r²SCAN-L gives AgPtIr2Mo4 [Pmm2] (+2.25% biaxial (001) strain at constant perpendicular cell length) an electronic DOS in a window of about ±0.2 eV centered on the Fermi energy of 0.621 states/eV per atom.

PBEsol gives NiPdPt2Co2 [P4mm] an electronic DOS in a window of about ±0.2 eV centered on the Fermi energy of 1.099 states/eV per atom, a spin polarization P close to the Fermi level of -59.92 % and a maximum atom-resolved spin moment of 1.890 Bohr magnetons.

LDA predicts that ZrTi2Se2Te4 [P3m1] (-0.8% equibiaxial strain in (0001)) has an electronic DOS in a window of about ±0.2 eV centered on the Fermi energy of 0.789 states/eV per atom.

WC predicts that Hf5TaVC3 [P3m1] (at 3 GPa) has an electronic DOS in a window of about ±0.2 eV centered on the Fermi energy of 0.627 states/eV per atom, a spin polarization P close to the Fermi level of 3.70 % and a maximum atom-resolved spin moment of 0.981 Bohr magnetons.

HSE06+D3(BJ) gives 3R-tantalum(IV) selenide [R3m] (under 6 GPa) an electronic DOS in a window of about ±0.2 eV centered on the Fermi energy of 0.579 states/eV per atom and a ⟨vF⟩ of 3.890 10⁵ m/s.

WC predicts that InNiPd2 [P4/mmm] has an electronic DOS in a window of about ±0.2 eV centered on the Fermi energy of 0.974 states/eV per atom, a ⟨vF⟩ of 2.703 10⁵ m/s, a spin polarization P close to the Fermi level of -36.77 %, a maximum atom-resolved spin moment of 0.360 Bohr magnetons, a G_Hill of 59.20 GPa and a Hill Young's modulus EH of 159.3 GPa.

r²SCAN+SOC predicts that CuCoTi4 [P4/mmm] (+1% equibiaxial strain in (110)) has an electronic DOS in a window of about ±0.2 eV centered on the Fermi energy of 0.570 states/eV per atom, a maximum atom-resolved spin moment of 1.095 Bohr magnetons and a largest orbital moment magnitude on any atom of 0.034 Bohr magnetons.

r²SCAN gives FeV5 [Cmmm] an electronic DOS in a window of about ±0.2 eV centered on the Fermi energy of 0.981 states/eV per atom.

HSE06 gives AgFe4Hf [F-43m] an electronic DOS in a window of about ±0.2 eV centered on the Fermi energy of 0.454 states/eV per atom, a spin polarization P close to the Fermi level of -0.92 %, a G_Hill of 73.43 GPa, a Hill Young's modulus EH of 184.1 GPa, a C11 of 207.1 GPa and a C12 of 83.09 GPa.

PBEsol gives PtZn2Ga [P63/mmc] (remark: doubtful: the k-mesh, or the interpolation on it, may be too coarse) an electronic DOS in a window of about ±0.2 eV centered on the Fermi energy of 0.222 states/eV per atom.

LDA gives AuCdP [P6_3/mmc] an electronic DOS in a window of about ±0.2 eV centered on the Fermi energy of 0.361 states/eV per atom.

PBEsol gives CuAuPd6 [P4/mmm] (+2.4% [001] uniaxial strain, lateral dimensions fixed) an electronic DOS in a window of about ±0.2 eV centered on the Fermi energy of 1.063 states/eV per atom, an E_strained − E_unstrained of 6.159 meV/atom and a tension-positive uniaxial stress of 5.462 GPa.

PBEsol gives BiSnInMg [P4mm] an electronic DOS in a window of about ±0.2 eV centered on the Fermi energy of 0.443 states/eV per atom and a ⟨vF⟩ of 9.295 10⁵ m/s.

r²SCAN predicts that IrRh3 [Pm-3m] has an electronic DOS in a window of about ±0.2 eV centered on the Fermi energy of 1.230 states/eV per atom, a ⟨vF⟩ of 4.962 10⁵ m/s, a G_Hill of 182.3 GPa, a Hill Young's modulus EH of 456.7 GPa, a C11 of 495.3 GPa and a C12 of 213.9 GPa.

PBEsol gives Sn2Pb2MgSe5 [R3m] an electronic DOS in a window of about ±0.2 eV centered on the Fermi energy of 0.022 states/eV per atom.

HSE06 gives Ta4Pd [I4/m] (at 5 GPa) an electronic DOS in a window of about ±0.2 eV centered on the Fermi energy of 0.668 states/eV per atom.

MS0 predicts that Y2GeC [P6_3/mmc] has an electronic DOS in a window of about ±0.2 eV centered on the Fermi energy of 0.184 states/eV per atom.

HSE06 predicts that GaNb3N [Cmcm] (+0.8% equibiaxial strain in (001)) has an electronic DOS in a window of about ±0.2 eV centered on the Fermi energy of 0.393 states/eV per atom, an E_strained − E_unstrained of 2.325 meV/atom and a half-trace of the in-plane stress tensor (compression negative) of 3.165 GPa.

WC gives PtMn3 [Pm-3n] (remark: not the ground state) an electronic DOS in a window of about ±0.2 eV centered on the Fermi energy of 1.417 states/eV per atom, a spin polarization P close to the Fermi level of 6.55 % and a maximum atom-resolved spin moment of 0.507 Bohr magnetons. In the lab, PtMn3 (Cu3Au type, Pm-3m) shows an ordered moment of 3 μB (for Mn, 77 K, atomically ordered).

rSCAN gives PbAlNi [F-43m] an electronic DOS in a window of about ±0.2 eV centered on the Fermi energy of 0.342 states/eV per atom and a ⟨vF⟩ of 9.656 10⁵ m/s.

HSE06 gives GaZnLa [Imm2] an electronic DOS in a window of about ±0.2 eV centered on the Fermi energy of 0.380 states/eV per atom.

rev-vdW-DF2 gives ZrW2SeS5 [Cm] an electronic DOS in a window of about ±0.2 eV centered on the Fermi energy of 0.605 states/eV per atom.

PBEsol predicts that diplatinum silicide (Pt2Si) [P-62m] (+1.12% shear deformation between [0001] and [1-100]) has an electronic DOS in a window of about ±0.2 eV centered on the Fermi energy of 0.203 states/eV per atom, an E_strained − E_unstrained of 0.566 meV/atom and a shearing stress (τ) of 1.128 GPa.

LDA gives PtP [R-3m] an electronic DOS in a window of about ±0.2 eV centered on the Fermi energy of 0.512 states/eV per atom and a ⟨vF⟩ of 6.395 10⁵ m/s.